Simulation summary

ordered CeSe0.5S0.5 (No. 123)
functional: r2SCAN+rVV10
theoretical density: 6.34 g/cc
energy above the convex hull of competing phases: 24 meV atom⁻¹
crystal binding energy relative to isolated atoms: 5.83 eV per atom
N(EF): 0.86 per eV per atom

Ca2PbSi3O9 (P-1)
functional: r2SCAN+rVV10
theoretical density: 4.42 g/cc
energy above the convex hull of competing phases: -10 meV atom⁻¹
crystal binding energy relative to isolated atoms: 6.20 eV per atom
lab value: density 4.31 g/cm³ (margarosanite)

chromium(II) orthosilicate (No. 70)
functional: r2SCAN meta-GGA
theoretical density: 4.27 g/cc
energy above the convex hull of competing phases: 110 meV atom⁻¹
crystal binding energy relative to isolated atoms: 5.61 eV per atom

Ba3Y2O6 (No. 64)
functional: r2SCAN+rVV10
theoretical density: 5.60 g/cc
crystal binding energy relative to isolated atoms: 6.25 eV per atom

pseudocubic Si3P4 (No. 215)
functional: r2SCAN+rVV10
theoretical density: 2.66 g/cc
energy above the convex hull of competing phases: 24 meV atom⁻¹
crystal binding energy relative to isolated atoms: 4.24 eV per atom

Ti4Nb3Mo2 (No. 2)
functional: GGA-PBEsol
theoretical density: 7.45 g/cc
energy above the convex hull of competing phases: 26 meV atom⁻¹
N(EF): 1.34 per eV per atom

AgV2O6 (No. 2)
functional: r2SCAN+U
theoretical density: 4.87 g/cc
energy above the convex hull of competing phases: 7 meV atom⁻¹

A15 niobium-germanium
functional: r2SCAN meta-GGA
theoretical density: 8.57 g/cc
energy above the convex hull of competing phases: 50 meV atom⁻¹
crystal binding energy relative to isolated atoms: 6.11 eV per atom
N(EF): 1.33 per eV per atom
lab value: density 8.47 g/cm³ (β-W type, X-ray density)

Hf7NbO16 (No. 1)
functional: r2SCAN0
theoretical density: 9.73 g/cc
energy above the convex hull of competing phases: 8 meV atom⁻¹

Y3Ni3Si (No. 63)
functional: r2SCAN meta-GGA
theoretical density: 6.04 g/cc
energy above the convex hull of competing phases: 7 meV atom⁻¹
crystal binding energy relative to isolated atoms: 4.98 eV per atom
N(EF): 0.52 per eV per atom

Li8Fe4O11 (No. 1)
functional: r2SCAN meta-GGA
theoretical density: 3.62 g/cc
energy above the convex hull of competing phases: 31 meV atom⁻¹
crystal binding energy relative to isolated atoms: 4.61 eV per atom

Y6BiS3 (No. 11)
functional: r2SCAN meta-GGA
theoretical density: 5.41 g/cc
energy above the convex hull of competing phases: 65 meV atom⁻¹
crystal binding energy relative to isolated atoms: 5.12 eV per atom
N(EF): 0.55 per eV per atom